Task: estimate the DFT (r2SCAN) result for VBa₂O₄ in I4/mmm, No. 139.
Answer: net magnetization 0.00 Bohr magnetons per atom

Task: estimate the r2SCAN+rVV10 result for SnCF₈ in Pc, No. 7.
Answer: density ρ 3.49 g/cm^3, energy above the convex hull of competing phases 37 meV per atom and cohesive energy (E_coh) 4.14 eV per atom

Q: What does DFT (r2SCAN) give for the (001) facet of NbGeAs in P4/nmm, No. 129?
A: The γ_surf is 0.98 J/m².

Task: estimate the DFT (r2SCAN) result for SnAlNi₃ in Pnma, No. 62.
Answer: net magnetization 0.00 Bohr magnetons per atom

Task: estimate the DFT-PBEsol result for Ni₆Co₂YLaB₂ in P6/mmm, No. 191.
Answer: largest site-resolved magnetic moment 1.23 μB, saturation magnetisation μ_0M_s 0.00 T, absolute spin polarisation at the Fermi level 0.00 % and energy by which FM order is favored over the best competing order -13 meV per magnetic atom

Q: What does r2SCAN+rVV10 give for Al₃CdSb₅ in Pna2₁, No. 33?
A: The density ρ is 4.74 g/cm^3, the energy above the convex hull of competing phases is 32 meV per atom and the cohesive energy (E_coh) is 3.09 eV per atom.

Task: estimate the r2SCAN+rVV10 result for Zn₃O₅C in C2, No. 5.
Answer: density ρ 5.10 g/cm^3, energy above the convex hull of competing phases 47 meV per atom and cohesive energy (E_coh) 4.60 eV per atom

Q: What does DFT (r2SCAN) give for Sc₂Cd₂O₅ in Pbam, No. 55?
A: The calculated band-gap energy is 2.52 eV.